DFT results

We ran LDA on L12 PdCu3 (No. 221) (started as P4/mmm (form 2)) (remark: doubtful: it includes the strain energy of another functional's geometry) and found that its energy relative to the P4/mmm (form 1) structure is 4.82 meV/atom.